Simulation summary

crystal & symmetry & system & method & result \\
\hline
cubic AlAs & - & +1.6% (111) biaxial strain, out-of-plane dimension fixed & GGA-PBEsol & mean NN distance 2.476 Å; minimum distance from As to its nearest neighbors 2.476 Å; longest As–neighbour distance in the first coordination sphere 2.492 Å \\
Ge1 Mo1 Si1 & Fdd2 & - & GGA-PBEsol & frequency of the lowest Γ-point optical mode (negative values denote imaginary frequencies) 123.7 cm-1 \\
rock salt BaTe & - & +2% (001) biaxial strain, out-of-plane dimension fixed & WC & hole effective mass (harmonic mean over directions) 0.358 m₀ \\
C15 HfW$_{2}$ & Fd$\bar{3}$m & - & PET-OMAD-S (machine-learned potential) & longitudinal sound velocity v$_{l}$ (polycrystalline) 4.373 km/s; transverse sound velocity v$_{t}$ of the polycrystalline aggregate 2.193 km/s; Debye temperature from elastic constants 279.9 K \\